DFT results

crystal & symmetry & case & functional & remark & result \\
\hline
AlN & - & N interstitial complexed with a N interstitial (N_i–N_i), lowest-energy structure taken separately for each charge & HSE06 hybrid DFT & not checked against measurements & thermodynamic transition level ε(+1/0) relative to the valence band maximum at a hydrostatic volumetric strain of -1.5% 2.661 eV; thermodynamic transition level ε(+1/0) relative to the valence band maximum at a hydrostatic volumetric strain of +1.5% 2.678 eV; thermodynamic transition level ε(+1/0) relative to the valence band maximum under -2% biaxial strain in the (001) plane 2.403 eV; thermodynamic transition level ε(+1/0) relative to the valence band maximum under +2% biaxial strain in the (001) plane 2.905 eV; (+1/0) charge transition level above the VBM at -1% strain under uniaxial stress along [100], most favorable defect orientation 2.680 eV; (+1/0) charge transition level above the VBM at +1% strain under uniaxial stress along [100], most favorable defect orientation 2.744 eV \\
C & Fd-3m & B on C's site next to a vacancy of C, in its lowest form at each charge & HSE06 hybrid DFT & - & thermodynamic transition level ε(+1/0) relative to the valence band maximum at a hydrostatic volumetric strain of -1.5% 0.838 eV; thermodynamic transition level ε(+1/0) relative to the valence band maximum at a hydrostatic volumetric strain of +1.5% 0.842 eV; charge transition level ε(+1/0) relative to the VBM at +2% biaxial strain in the (001) plane, most favorable defect orientation 0.524 eV; (+1/0) charge transition level above the VBM at -1% strain under uniaxial stress along [110], most favorable defect orientation 0.761 eV; (+1/0) charge transition level above the VBM at +1% strain under uniaxial stress along [110], most favorable defect orientation 0.721 eV \\
GaN & - & H interstitial defect complexed with an As atom occupying a N lattice site (H_i–As_N), lowest-energy structure taken separately for each charge & HSE06 hybrid DFT & not checked against measurements & thermodynamic transition level ε(+1/-1) relative to the valence band maximum at a hydrostatic volumetric strain of -1.5% 2.674 eV; thermodynamic transition level ε(+1/-1) relative to the valence band maximum at a hydrostatic volumetric strain of +1.5% 2.692 eV; thermodynamic transition level ε(+1/-1) relative to the valence band maximum under -2% biaxial strain in the (001) plane 2.503 eV; thermodynamic transition level ε(+1/-1) relative to the valence band maximum under +2% biaxial strain in the (001) plane 2.741 eV; (+1/-1) charge transition level above the VBM at -1% strain under uniaxial stress along [100], most favorable defect orientation 2.626 eV; (+1/-1) charge transition level above the VBM at +1% strain under uniaxial stress along [100], most favorable defect orientation 2.687 eV \\
alpha-Al2O3 & - & H interstitial defect complexed with a C atom occupying an O lattice site (H_i–C_O), lowest-energy structure taken separately for each charge & HSE06 hybrid DFT & the supercell may bias an open shell's anisotropy; not checked against measurements & thermodynamic transition level ε(+1/0) relative to the valence band maximum at a hydrostatic volumetric strain of -1.5% 2.548 eV; thermodynamic transition level ε(+1/0) relative to the valence band maximum at a hydrostatic volumetric strain of +1.5% 2.586 eV; thermodynamic transition level ε(+1/0) relative to the valence band maximum under -2% biaxial strain in the (001) plane 2.314 eV; thermodynamic transition level ε(+1/0) relative to the valence band maximum under +2% biaxial strain in the (001) plane 2.587 eV; (+1/0) charge transition level above the VBM at -1% strain under uniaxial stress along [100], most favorable defect orientation 2.516 eV; (+1/0) charge transition level above the VBM at +1% strain under uniaxial stress along [100], most favorable defect orientation 2.568 eV \\
4H-SiC & P63mc & As on Si's site next to a vacancy of C, in its lowest form at each charge & HSE06 hybrid DFT & its two charges lie on unlike sites or axes; not checked against measurements & thermodynamic transition level ε(+1/0) relative to the valence band maximum at a hydrostatic volumetric strain of -1.5% 2.164 eV; thermodynamic transition level ε(+1/0) relative to the valence band maximum at a hydrostatic volumetric strain of +1.5% 2.164 eV; thermodynamic transition level ε(+1/0) relative to the valence band maximum under +2% biaxial strain in the (001) plane 1.822 eV; (+1/0) charge transition level above the VBM at -1% strain under uniaxial stress along [100], most favorable defect orientation 2.007 eV; (+1/0) charge transition level above the VBM at +1% strain under uniaxial stress along [100], most favorable defect orientation 1.998 eV \\
Si & - & Ca interstitial defect (Ca_i), lowest-energy structure taken separately for each charge & HSE06 hybrid DFT & the spin is unsure & thermodynamic transition level ε(+1/0) relative to the valence band maximum at a hydrostatic volumetric strain of -1.5% 1.107 eV; thermodynamic transition level ε(+1/0) relative to the valence band maximum at a hydrostatic volumetric strain of +1.5% 1.161 eV \\
monoclinic O2Zr & No. 14 & H interstitial defect complexed with a Cl atom occupying an O lattice site (H_i–Cl_O), lowest-energy structure taken separately for each charge & HSE06 hybrid DFT & the supercell may bias an open shell's anisotropy; not checked against measurements & thermodynamic transition level ε(0/-1) relative to the valence band maximum at a hydrostatic volumetric strain of -1.5% 5.002 eV; thermodynamic transition level ε(0/-1) relative to the valence band maximum at a hydrostatic volumetric strain of +1.5% 4.933 eV; thermodynamic transition level ε(0/-1) relative to the valence band maximum under -2% biaxial strain in the (001) plane 5.094 eV; thermodynamic transition level ε(0/-1) relative to the valence band maximum under +2% biaxial strain in the (001) plane 4.889 eV; (0/-1) charge transition level above the VBM at -1% strain under uniaxial stress along [100] 5.011 eV; (0/-1) charge transition level above the VBM at +1% strain under uniaxial stress along [100] 4.910 eV \\
GaInO4Zn & No. 10 & zinc–oxygen divacancy (Va_Zn–Va_O), ordered cations, ground-state configuration in each charge state & HSE06 hybrid DFT & the supercell may bias an open shell's anisotropy; a charge isn't stable at this strain; not checked against measurements & thermodynamic transition level ε(+2/+1) relative to the valence band maximum at a hydrostatic volumetric strain of -1.5% 0.874 eV; thermodynamic transition level ε(+2/+1) relative to the valence band maximum at a hydrostatic volumetric strain of +1.5% 0.941 eV; thermodynamic transition level ε(+2/+1) relative to the valence band maximum under -2% biaxial strain in the (001) plane 1.046 eV; thermodynamic transition level ε(+2/+1) relative to the valence band maximum under +2% biaxial strain in the (001) plane 0.827 eV; (+2/+1) charge transition level above the VBM at -1% strain under uniaxial stress along [100] 0.898 eV; (+2/+1) charge transition level above the VBM at +1% strain under uniaxial stress along [100] 0.917 eV \\
OZn & - & As atom occupying a Zn lattice site (As_Zn), lowest-energy structure taken separately for each charge & HSE06 hybrid DFT & not checked against measurements & thermodynamic transition level ε(+3/+1) relative to the valence band maximum at a hydrostatic volumetric strain of -1.5% 1.682 eV; thermodynamic transition level ε(+3/+1) relative to the valence band maximum at a hydrostatic volumetric strain of +1.5% 1.788 eV; thermodynamic transition level ε(+3/+1) relative to the valence band maximum under -2% biaxial strain in the (001) plane 1.546 eV; thermodynamic transition level ε(+3/+1) relative to the valence band maximum under +2% biaxial strain in the (001) plane 1.940 eV; (+3/+1) charge transition level above the VBM at -1% strain under uniaxial stress along [100] 1.690 eV; (+3/+1) charge transition level above the VBM at +1% strain under uniaxial stress along [100] 1.746 eV \\
cubic SZn & - & vacant Zn site (Va_Zn), lowest-energy structure taken separately for each charge & HSE06 hybrid DFT & not checked against measurements & thermodynamic transition level ε(0/-2) relative to the valence band maximum at a hydrostatic volumetric strain of -1.5% 0.959 eV; thermodynamic transition level ε(0/-2) relative to the valence band maximum at a hydrostatic volumetric strain of +1.5% 1.028 eV; charge transition level ε(0/-2) relative to the VBM at -2% biaxial strain in the (001) plane, most favorable defect orientation 0.973 eV; charge transition level ε(0/-2) relative to the VBM at +2% biaxial strain in the (001) plane, most favorable defect orientation 0.972 eV; (0/-2) charge transition level above the VBM at -1% strain under uniaxial stress along [110], most favorable defect orientation 0.974 eV; (0/-2) charge transition level above the VBM at +1% strain under uniaxial stress along [110], most favorable defect orientation 0.988 eV \\
monoclinic HfO2 & - & N interstitial defect complexed with a Si atom occupying a Hf lattice site (N_i–Si_Hf), lowest-energy structure taken separately for each charge & HSE06 hybrid DFT & the supercell may bias an open shell's anisotropy; not checked against measurements & thermodynamic transition level ε(+2/+1) relative to the valence band maximum at a hydrostatic volumetric strain of -1.5% 2.346 eV; thermodynamic transition level ε(+2/+1) relative to the valence band maximum at a hydrostatic volumetric strain of +1.5% 2.381 eV; thermodynamic transition level ε(+2/+1) relative to the valence band maximum under -2% biaxial strain in the (001) plane 2.157 eV; (+2/+1) charge transition level above the VBM at -1% strain under uniaxial stress along [100] 2.465 eV; (+2/+1) charge transition level above the VBM at +1% strain under uniaxial stress along [100] 2.236 eV \\
Ge & - & substitutional Ru atom (Ru_Ge), lowest-energy structure taken separately for each charge & HSE06 hybrid DFT & - & thermodynamic transition level ε(0/-1) relative to the valence band maximum at a hydrostatic volumetric strain of -1.5% 0.772 eV; charge transition level ε(0/-1) relative to the VBM at -2% biaxial strain in the (001) plane, most favorable defect orientation 0.593 eV \\
hexagonal La2O3 & - & Al atom occupying a La lattice site (Al_La), lowest-energy structure taken separately for each charge & HSE06 hybrid DFT & the supercell may bias an open shell's anisotropy; not checked against measurements & thermodynamic transition level ε(+1/0) relative to the valence band maximum at a hydrostatic volumetric strain of -1.5% 0.692 eV; thermodynamic transition level ε(+1/0) relative to the valence band maximum at a hydrostatic volumetric strain of +1.5% 0.698 eV; thermodynamic transition level ε(+1/0) relative to the valence band maximum under -2% biaxial strain in the (001) plane 0.615 eV; thermodynamic transition level ε(+1/0) relative to the valence band maximum under +2% biaxial strain in the (001) plane 0.663 eV; (+1/0) charge transition level above the VBM at -1% strain under uniaxial stress along [100], most favorable defect orientation 0.677 eV; (+1/0) charge transition level above the VBM at +1% strain under uniaxial stress along [100], most favorable defect orientation 0.721 eV \\
hafnon (HfO4Si) & - & Cu atom occupying a Hf lattice site (Cu_Hf), lowest-energy structure taken separately for each charge & HSE06 hybrid DFT & the supercell may bias an open shell's anisotropy; not checked against measurements & thermodynamic transition level ε(-2/-3) relative to the valence band maximum at a hydrostatic volumetric strain of -1.5% 5.453 eV; thermodynamic transition level ε(-2/-3) relative to the valence band maximum at a hydrostatic volumetric strain of +1.5% 5.041 eV; thermodynamic transition level ε(-2/-3) relative to the valence band maximum under -2% biaxial strain in the (001) plane 5.675 eV; thermodynamic transition level ε(-2/-3) relative to the valence band maximum under +2% biaxial strain in the (001) plane 4.805 eV; (-2/-3) charge transition level above the VBM at -1% strain under uniaxial stress along [100], most favorable defect orientation 5.358 eV; (-2/-3) charge transition level above the VBM at +1% strain under uniaxial stress along [100], most favorable defect orientation 5.157 eV \\
β-Ga2O3 & No. 12 & H interstitial defect complexed with a N atom occupying an O lattice site (H_i–N_O), lowest-energy structure taken separately for each charge & HSE06 hybrid DFT & the pair may not be bound; not checked against measurements & thermodynamic transition level ε(+2/0) relative to the valence band maximum at a hydrostatic volumetric strain of -1.5% 1.159 eV; thermodynamic transition level ε(+2/0) relative to the valence band maximum at a hydrostatic volumetric strain of +1.5% 1.205 eV; thermodynamic transition level ε(+2/0) relative to the valence band maximum under +2% biaxial strain in the (001) plane 1.284 eV; (+2/0) charge transition level above the VBM at -1% strain under uniaxial stress along [100] 1.122 eV; (+2/0) charge transition level above the VBM at +1% strain under uniaxial stress along [100] 1.239 eV \\
bixbyite In2O3 & - & vacant In site complexed with a N atom occupying an O lattice site (Va_In–N_O), lowest-energy structure taken separately for each charge & HSE06 hybrid DFT & the supercell may bias an open shell's anisotropy; its two charges lie on unlike sites or axes; not checked against measurements & thermodynamic transition level ε(+2/0) relative to the valence band maximum at a hydrostatic volumetric strain of -1.5% 2.371 eV; thermodynamic transition level ε(+2/0) relative to the valence band maximum at a hydrostatic volumetric strain of +1.5% 2.391 eV; charge transition level ε(+2/0) relative to the VBM at -2% biaxial strain in the (001) plane, most favorable defect orientation 2.305 eV; charge transition level ε(+2/0) relative to the VBM at +2% biaxial strain in the (001) plane, most favorable defect orientation 2.332 eV; (+2/0) charge transition level above the VBM at -1% strain under uniaxial stress along [110], most favorable defect orientation 2.349 eV; (+2/0) charge transition level above the VBM at +1% strain under uniaxial stress along [110], most favorable defect orientation 2.374 eV \\